DFT results

At the r²SCAN with semicore states level, an O atom (bonded to 2 In, 1 Ga and 1 Zn at 1.93 to 2.25 Å) in amorphous-phase InGaZnO4 (defect-free, melt-quenched sample 4) (remark: such values missed their lab check; a learned potential made the glass) shows a ¹⁷O quadrupole coupling C_Q (eQV_zz/h) of 2.31 MHz.

At the LAK on r²SCAN geometries level, an O atom (bonded to 1 In, 1 Ga and 1 Zn; 3.07 Å from the defect) at an O vacancy holding one H (charge +1; as H on metal; the missing O was bonded to 1 In and 2 Ga; nearest metals Ga at 1.8 Å, In at 2.0 Å, Ga at 2.7 Å, Zn at 3.2 Å and In at 3.3 Å) in amorphous InGaZnO_x (In/Ga/Zn molar ratio 2/1/1) (remark: such values missed their lab check; a learned potential made the glass) shows a ¹⁷O quadrupole coupling C_Q (eQV_zz/h) of 5.21 MHz.

According to LAK on r²SCAN geometries, an O atom (bonded to 1 In, 1 Ga and 1 Zn; 2.98 Å from the defect) at an O vacancy (charge 0; the missing O was bonded to 1 In, 1 Ga and 2 Zn; nearest metals Ga at 1.8 Å, Zn at 1.9 Å, Zn at 2.4 Å, In at 2.5 Å and In at 3.4 Å) in amorphous InGaZnO_x (In/Ga/Zn molar ratio 3/1/2) (remark: such values missed their lab check; a learned potential made the glass) has a ¹⁷O quadrupole coupling C_Q (eQV_zz/h) of 4.28 MHz.

At the LAK on r²SCAN geometries level, an O atom (bonded to 1 In and 3 Zn; 3.00 Å from the defect) at an O vacancy holding one H (charge +1; as H on metal; the missing O was bonded to 1 In and 3 Zn; nearest metals Zn at 2.0 Å, Zn at 2.0 Å, In at 2.4 Å, Zn at 2.4 Å and Zn at 3.2 Å) in In-Zn-O in the amorphous phase (In:Zn at. ratio 1:3) (remark: such values missed their lab check; a learned potential made the glass) shows a ¹⁷O quadrupole coupling C_Q (eQV_zz/h) of -1.01 MHz.

At the LAK on r²SCAN geometries level, an O atom (bonded to 2 Ga and 1 Zn; 2.91 Å from the defect) at an O vacancy holding one H (charge +1; as H on metal; the missing O was bonded to 1 In, 1 Ga and 1 Zn; nearest metals Ga at 1.8 Å, In at 2.1 Å, Zn at 2.5 Å, Ga at 2.8 Å and Zn at 3.4 Å) in amorphous InGaZnO_x (In/Ga/Zn molar ratio 1/2/1) (remark: such values missed their lab check; a learned potential made the glass) shows a ¹⁷O quadrupole coupling C_Q (eQV_zz/h) of 4.78 MHz.

At the LAK on r²SCAN geometries level, an O atom (neighbours Ga at 1.84 Å (which has 4 O), Zn at 2.01 Å (3 O), Zn at 2.10 Å (4 O), In at 2.21 Å (6 O); 3.74 Å from the defect) at an O vacancy (charge +2; the missing O was bonded to 3 In and 1 Zn; nearest metals In at 2.1 Å, In at 2.2 Å, Zn at 2.4 Å, In at 2.8 Å and Zn at 3.5 Å) in amorphous InGaZnO_x (In/Ga/Zn molar ratio 1/1/2) (remark: such values missed their lab check; a learned potential made the glass; includes a lasting rearrangement of the glass; the sign means little, as η is near 1) shows a ¹⁷O quadrupole coupling C_Q (eQV_zz/h) of 2.99 MHz and an asymmetry ηQ of the quadrupole coupling tensor of 0.95.

At the r²SCAN with semicore states level, an O atom (bonded to 3 In and 1 Zn at 1.92 to 2.20 Å) in amorphous InGaZnO_x (In/Ga/Zn molar ratio 10/1/1) (defect-free, melt-quenched sample 4) (remark: such values missed their lab check; a learned potential made the glass) shows a ¹⁷O quadrupole coupling C_Q (eQV_zz/h) of -2.20 MHz.

According to HSE06 on r²SCAN geometries, an O atom (bonded to 3 Ga at 1.84 to 1.88 Å) (the lower in coupling of 2 such) in Ga-Zn-O in the amorphous phase (Ga:Zn at. ratio 5:1) (defect-free, melt-quenched sample 1) (remark: such values missed their lab check; a learned potential made the glass) has a ¹⁷O quadrupole coupling C_Q (eQV_zz/h) of 5.68 MHz.

According to r2SCAN, an O atom (bonded to 2 In and 2 Zn at 1.97 to 2.12 Å) in amorphous InGaZnO_x (In/Ga/Zn molar ratio 5/1/6) (defect-free, melt-quenched sample 3) (remark: such values missed their lab check; a learned potential made the glass) has a ¹⁷O quadrupole coupling C_Q (eQV_zz/h) of -2.98 MHz and an asymmetry ηQ of the quadrupole coupling tensor of 0.47.

According to HSE06 on r²SCAN geometries, an O atom (bonded to 3 In and 1 Zn; 3.67 Å from the defect) at an O vacancy holding one H (charge +1; as H on metal; the missing O was bonded to 2 In and 2 Zn; nearest metals Zn at 2.0 Å, In at 2.1 Å, In at 2.4 Å, Zn at 2.6 Å and Zn at 3.1 Å) in amorphous InGaZnO_x (In/Ga/Zn molar ratio 3/1/1) (remark: such values missed their lab check; a learned potential made the glass) has a ¹⁷O quadrupole coupling C_Q (eQV_zz/h) of -1.99 MHz.

According to LAK on r²SCAN geometries, an O atom (bonded to 3 Ga at 1.86 to 1.92 Å) (the higher in coupling of 2 such) in amorphous Ga2O3 (defect-free, quenched sample 3) (remark: such values missed their lab check; a learned potential made the glass) has a ¹⁷O quadrupole coupling C_Q (eQV_zz/h) of 4.93 MHz.

At the r2SCAN level, an O atom (bonded to 1 In, 1 Ga and 2 Zn; 2.89 Å from the defect) at interstitial H (charge +1; as a hydroxyl; nearest metals Zn at 2.5 Å, Zn at 2.5 Å, In at 2.7 Å, Ga at 2.9 Å and Zn at 3.0 Å) in amorphous InGaZnO_x (In/Ga/Zn molar ratio 1/3/6) (remark: such values missed their lab check; a learned potential made the glass; the structure isn't a minimum in HSE06) shows a ¹⁷O quadrupole coupling C_Q (eQV_zz/h) of 2.89 MHz and an asymmetry ηQ of the quadrupole coupling tensor of 0.50.

According to r²SCAN with semicore states, an O atom (bonded to 2 In and 1 Ga at 1.83 to 2.15 Å) in In-Ga-O in the amorphous phase (In:Ga at. ratio 3:1) (defect-free, melt-quenched sample 3) (remark: such values missed their lab check; a learned potential made the glass) has a ¹⁷O quadrupole coupling C_Q (eQV_zz/h) of 4.51 MHz.

At the HSE06 on r²SCAN geometries level, an O atom (bonded to 3 In and 1 Ga; 2.70 Å from the defect) at an O vacancy (charge +2; the missing O was bonded to 3 In and 1 Zn; nearest metals In at 2.1 Å, Zn at 2.1 Å, In at 2.3 Å, In at 2.7 Å and In at 3.3 Å) in amorphous In-Ga-Zn oxide (In:Ga:Zn = 2:1:2) (remark: such values missed their lab check; a learned potential made the glass) shows a ¹⁷O quadrupole coupling C_Q (eQV_zz/h) of 2.62 MHz.

At the LAK on r²SCAN geometries level, an O atom (bonded to 1 In and 2 Ga; 3.63 Å from the defect) at an O vacancy (charge 0; the missing O was bonded to 3 In and 1 Ga; nearest metals Ga at 1.8 Å, In at 1.8 Å, In at 2.2 Å, In at 2.5 Å and Ga at 3.3 Å) in amorphous In-Ga oxide (In:Ga = 1:1) (remark: such values missed their lab check; a learned potential made the glass) shows a ¹⁷O quadrupole coupling C_Q (eQV_zz/h) of 4.88 MHz.

At the HSE06 on r²SCAN geometries level, an O atom (bonded to 2 Ga and 1 Zn; 3.25 Å from the defect) at an O vacancy (charge 0; the missing O was bonded to 1 Ga and 3 Zn; nearest metals Ga at 1.6 Å, Zn at 1.8 Å, Zn at 2.5 Å, Zn at 2.7 Å and Ga at 3.6 Å) in Ga-Zn-O in the amorphous phase (Ga:Zn at. ratio 1:1) (remark: such values missed their lab check; a learned potential made the glass; the sign means little, as η is near 1) shows a ¹⁷O quadrupole coupling C_Q (eQV_zz/h) of -4.73 MHz.

At the LAK on r²SCAN geometries level, an O atom (bonded to 2 Ga and 1 Zn; 3.46 Å from the defect) at interstitial H (charge -1; as H on metal; nearest metals Zn at 1.8 Å, In at 1.8 Å, Ga at 2.6 Å, Zn at 2.9 Å and Zn at 3.0 Å) in amorphous InGaZnO_x (In/Ga/Zn molar ratio 1/3/2) (remark: such values missed their lab check; a learned potential made the glass; usually not the lowest form at this charge) shows a ¹⁷O quadrupole coupling C_Q (eQV_zz/h) of -4.50 MHz.

At the HSE06 on r²SCAN geometries level, an O atom (bonded to 2 In, 1 Ga and 1 Zn at 1.86 to 2.33 Å) in amorphous InGaZnO_x (In/Ga/Zn molar ratio 4/2/3) (defect-free, melt-quenched sample 3) (remark: such values missed their lab check; a learned potential made the glass) shows a ¹⁷O quadrupole coupling C_Q (eQV_zz/h) of -2.51 MHz.

At the HSE06 on r²SCAN geometries level, an O atom (bonded to 4 In; 3.29 Å from the defect) at interstitial H (charge -1; as a hydroxyl; nearest metals In at 2.7 Å, In at 2.8 Å, In at 2.9 Å, In at 3.0 Å and In at 3.1 Å) in amorphous-phase In2O3 (remark: such values missed their lab check; a learned potential made the glass; it may ionize in a larger cell; metals trap two of the electrons, and in HSE06 such forms are almost never as stable as charge +1) shows a ¹⁷O quadrupole coupling C_Q (eQV_zz/h) of -2.18 MHz.

According to LAK on r²SCAN geometries, an O atom (bonded to 2 In and 1 Ga at 1.95 to 2.13 Å) in amorphous InGaZnO_x (In/Ga/Zn molar ratio 2/2/1) (defect-free, melt-quenched sample 8) (remark: such values missed their lab check; a learned potential made the glass) has a ¹⁷O quadrupole coupling C_Q (eQV_zz/h) of 2.88 MHz.

At the r2SCAN level, an O atom (bonded to 1 Ga and 3 Zn; 3.46 Å from the defect) at interstitial H (charge -1; as H on metal; nearest metals Zn at 1.6 Å, Zn at 2.7 Å, Zn at 2.8 Å, Zn at 3.0 Å and Zn at 3.2 Å) in Ga-Zn-O in the amorphous phase (Ga:Zn at. ratio 1:5) (remark: such values missed their lab check; a learned potential made the glass; usually not the lowest form at this charge; includes a lasting rearrangement of the glass) shows a ¹⁷O quadrupole coupling C_Q (eQV_zz/h) of -3.27 MHz and an asymmetry ηQ of the quadrupole coupling tensor of 0.54.

At the r2SCAN level, an O atom (bonded to 4 In; 2.59 Å from the defect) at an O vacancy (charge +2; the missing O was bonded to 4 In; nearest metals In at 2.3 Å, In at 2.3 Å, In at 2.3 Å, In at 2.5 Å and In at 3.3 Å) in amorphous In-Zn oxide (In:Zn = 1:1) (remark: such values missed their lab check; a learned potential made the glass; the structure isn't a minimum in HSE06; includes a lasting rearrangement of the glass) shows a ¹⁷O quadrupole coupling C_Q (eQV_zz/h) of 4.14 MHz and an asymmetry ηQ of the quadrupole coupling tensor of 0.49.

At the r²SCAN with semicore states level, an O atom (bonded to 2 In and 1 Zn at 1.91 to 2.12 Å) in amorphous InGaZnO_x (In/Ga/Zn molar ratio 3/2/1) (defect-free, melt-quenched sample 1) (remark: such values missed their lab check; a learned potential made the glass) shows a ¹⁷O quadrupole coupling C_Q (eQV_zz/h) of 4.86 MHz.

At the r2SCAN level, an O atom (of a hydroxyl; neighbours Ga at 1.95 Å (which has 5 O), Zn at 2.10 Å (4 O), Zn at 2.10 Å (5 O); H at 1.000 Å; 1.0 Å from the defect) at interstitial H (charge +1; as a hydroxyl; nearest metals Ga at 2.4 Å, Zn at 2.5 Å, Zn at 2.5 Å, Ga at 2.7 Å and Ga at 2.8 Å) in Ga-Zn-O in the amorphous phase (Ga:Zn at. ratio 2:1) (remark: such values missed their lab check; a learned potential made the glass) shows a ¹⁷O quadrupole coupling C_Q (eQV_zz/h) of -4.22 MHz and an asymmetry ηQ of the quadrupole coupling tensor of 0.67.